Q: What does DFT (r2SCAN) give for a Li-for-Sn substitution (LiSn) (4-fold site) in Mg3CdSn2O6 (Pm, no. 6) (1 in 4)?
A: The calculated largest energy gap near the Fermi level is 0.890 eV and the calculated electronic gap between occupied and empty levels is 0.000 eV.

Task: estimate the hybrid DFT (HSE06) result for a neutral As antisite on the Se site (AsSe) (site 3 of 4) in AgTl2AsSe4 (P1, no. 1) (32-atom cell, from the pure elements) (remark: doubtful: it includes the strain energy of another functional's geometry).
Answer: defect formation energy 1.1 eV

Q: What does hybrid DFT (HSE06) give for a Sb-for-Se substitution (SbSe) in Cd4AsSe2I (I-42m, no. 121) (1 in 8) (remark: doubtful: it includes the strain energy of another functional's geometry)?
A: The substitutional energy is 2.4 eV.

Q: What does DFT (LDA) give for a neutral Ba vacancy (23-fold site) in Ba3MnGe2O8 (P-3m1) (28-atom cell, from the pure elements) (remark: doubtful: it includes the strain energy of another functional's geometry)?
A: The defect formation energy is 6.3 eV.

Task: estimate the DFT-PBEsol result for V6WO12 (R-3, no. 148).
Answer: E_form -2.2 eV atom⁻¹

Q: What does hybrid DFT (HSE06) give for NiAgCu2Al6 (Cm, no. 8)?
A: The DOS within ~0.2 eV of E_F is 0.212 states/eV per atom.

Q: What does DFT-PBEsol give for a Pb-for-Pt substitution (PbPt) in damiaoite (PtIn2) (1 in 8)?
A: The DOS within ~0.4 eV of E_F is 0.373 states/eV per atom.

Q: What does DFT-PBEsol give for ZrNbN2 (P63mc)?
A: The elastic modulus C33 is 523.1 GPa, the elastic modulus C44 is 173.6 GPa and the ν_H is 0.269.